{"compound": "rhombohedral CoPdPt2Se6", "space_group": "No. 148", "method": "OFR2", "density of states within about 0.4 eV of the Fermi level [states/eV per atom]": 0.413, "energy of mixing from CoPd3Se6 and CoPt3Se6 in the R-3 structure [meV/atom]": -47.80}
{"compound": "β-Ta2N", "system": "As-on-N substitution (site 2 of 2), 1 out of 9", "method": "DFT-HSE06", "density of states within about 0.4 eV of the Fermi level [states/eV per atom]": 0.302}